Calculated properties

formula, symmetry, system, functional, remark, result
HfZr2S2Se4, P3m1, at 6 GPa, MACE-MPA-0+D3(BJ) (machine-learned potential), without LO-TO splitting, highest-frequency Γ mode without LO–TO splitting 344 cm^-1
TlGaSSe, P63mc, -, r²SCAN+D3(BJ), -, calculated minimum vertical band gap 0.455 eV
GaAl2SbP2, #8, -, M08-HX, -, calculated VBM–CBM gap 3.32 eV
HfMo4Se10, #164, on the lattice of HfSn4Se10, optB88-vdW, -, DOS within ~0.4 eV of E_F 1.017 states/eV per atom; largest local spin magnetic moment μ_spin 0.001 μB
KAlSi, P63/mmc, -, PBEsol, doubtful: two programs disagree under PBEsol, c-axis component of the lattice thermal conductivity tensor at 300 K 2.194 W/mK
K2PdH6, #225, -, LDA, -, Voigt–Reuss–Hill shear modulus 9.99 GPa; E_Hill 25.75 GPa; C11 32.73 GPa; C12 14.09 GPa; C44 10.46 GPa
CaMg2Ga2N4, #8, -, PBEsol+D3, -, E_form -1.04 eV atom⁻¹
In4S2Te3Se, #1, +2% biaxial strain in the (010) plane, PBEsol, -, volume per atom 31.8 Å3/atom
Ca5Se4Te, #87, -, HSE06+BSE, -, BSE refractive index at 589 nm 2.581
LuTaN2O, Ima2, on the lattice of LaTaN2O, SG4, -, calculated minimum vertical band gap 1.752 eV
HfTiZn, #129, -, PET-OMAD-S (machine-learned potential), -, volume per atom 17.5 Å3/atom
thallium iodate, #160, -, HSE06, without LO-TO splitting, highest-frequency Γ mode without LO–TO splitting 790 cm^-1
BaCdBO3F, #174, -, PBEsol, without LO-TO splitting, highest-frequency Γ mode without LO–TO splitting 1226 cm^-1
LaTi3, #65, -, PBEsol, -, E_form 0.31 eV atom⁻¹
Hg2Cd3S4Se, #160, -, PET-OMat-S (machine-learned potential), -, Voigt–Reuss–Hill shear modulus 16.62 GPa; E_Hill 44.88 GPa; C11 73.43 GPa; C12 41.49 GPa; C13 34.14 GPa; C33 81.75 GPa
Zr4CN3, #166, at 6 GPa, vdW-DF3-opt1, -, DOS within ~0.2 eV of E_F 0.297 states/eV per atom